Computed values

PBEsol+DMFT at 600 K, paramagnetic predicts that Rb2NiPdF6 [P4/mmm] (double counting: following, kelvin: 600) has a PM-state E_gap (DMFT) of 3.6 eV, a largest long-lived local moment of the paramagnet along a single axis from dynamical mean-field theory of 1.9 μ_B and a largest DMFT instantaneous local moment m_inst along the spin quantisation axis of 1.95 μ_B.
DFT-r2SCAN predicts that Cs4CaCdO4 [P21212] has a V/N of 24.4 Å³ per atom.
r²SCAN0 predicts that LiBF4 [Pmn21] has a magnetic moment per atom of 0.00 μB per atom.
DFT-r2SCAN predicts that Mo5SiB2 [I4/mcm] (no spin) has a formation energy of -0.42 eV per atom.
DFT-r2SCAN gives LiAlSeBr2 [Cc] a D_calc of 3.28 g/cm3 and an E_coh per atom of 3.44 eV per atom.
DFT-r2SCAN predicts that BaTiN2 [P4/nmm] has a formation energy of -1.52 eV per atom.
DFT-HSE06 gives BaCaP6 [Cm] a computed direct band gap of 0.32 eV.
DFT-r2SCAN gives CaLaReC2 [Pnma] a V/N of 18.8 Å³ per atom.
r²SCAN+U gives SrMnHf2O6 [Cmcm] a V/N of 12.7 Å³ per atom.
r²SCAN+U gives KCoSnO4 [P2/c] a D_calc of 4.71 g/cm3 and an energy relative to competing phases of 24 meV/atom.
DFT-r2SCAN gives Ca(BF4)2 [P21] a D_calc of 2.48 g/cm3, an energy relative to competing phases of 22 meV/atom and an E_coh per atom of 5.39 eV per atom.
DFT-HSE06 predicts that CuAlSi2N4 [I-4] has a computed E_gap of 3.53 eV.
DFT-HSE06 predicts that SbSI [Pnma] has a computed direct band gap of 2.36 eV. In experiments on it, the smallest direct gap is 1.88 eV (paraelectric, along c, 298 K, E parallel to c, absorption edge).
DFT-HSE06 predicts that LiIO4 [P21/c] has a computed direct band gap of 2.59 eV.
DFT-PBE predicts that Sc3Zr(BO3)4 [R32] has a formation energy of -2.84 eV per atom.
DFT-HSE06 gives RbOH [Amm2] a computed E_gap of 5.09 eV.
DFT-r2SCAN gives RbNaMn2N2 [P4/nmm] a magnetic moment per atom of 0.00 μB per atom.
DFT-PBE gives Cu2Fe3S10 [P2/m] a formation energy of -0.31 eV per atom.
DFT-r2SCAN predicts that ZrTa2ReOs2 [P4/mmm] has a magnetic moment per atom of 0.00 μB per atom.
DFT-HSE06 gives Cu2PtS6 [Pnnm] a computed direct band gap of 0.45 eV.
DFT-r2SCAN gives MnB2 [Pbam] a magnetic moment per atom of 0.00 μB per atom. Experiment gives MnB2 (P6/mmm) a saturation moment per atom of 0.19 μB (per Mn atom, corrected for Mn3B4 impurity).
r²SCANh predicts that LuTaO4 [I41md] has a magnetic moment per atom of 0.00 μB per atom.
DFT-PBE gives B2 ZrPt a D_calc of 12.59 g/cm3, an E_coh per atom of 6.79 eV per atom and an electronic DOS g(EF) of 1.04 per eV per atom.
DFT-r2SCAN predicts that Ba2LaPaO6 [Fm-3m] has a V/N of 18.5 Å³ per atom.
DFT-PBE predicts that Hf2Nb2O9 [R-3m] has a D_calc of 3.56 g/cm3, an energy relative to competing phases of 81 meV/atom and an E_coh per atom of 7.18 eV per atom.
DFT-r2SCAN gives RbAg2F7 [C2/c] (no spin) a V/N of 16.5 Å³ per atom.
r²SCAN+U fit to orders, Monte Carlo predicts that KFe3SiO7 [P3] (transition: Curie) has a TC from Jij fitted to energies of spin configurations of 481 K.
DFT-r2SCAN predicts that Ni2Ga2O5 [C2/m] has a D_calc of 6.27 g/cm3, an energy relative to competing phases of 39 meV/atom and an E_coh per atom of 4.91 eV per atom.
DFT-r2SCAN predicts that TiFeSi [P-62m] has a shear modulus of elasticity of 99 GPa and a tensile modulus of 247 GPa.
DFT-r2SCAN gives CaFe2N3 [Cmc21] a D_calc of 4.30 g/cm3, an E_coh per atom of 4.74 eV per atom and an electronic DOS g(EF) of 0.337 per eV per atom.
DFT-r2SCAN gives TlReF6 [R-3m] (remark: the magnetic order is undecided) a max. atomic moment of 0.91 μ_B, a μ_0M_s of 0.18 T and an energy gain of the FM state over the most stable alternative spin configuration of 0.0 meV per magnetic atom.
r²SCAN+rVV10 predicts that KNbCl6 [P312] has a V/N of 33.0 Å³ per atom.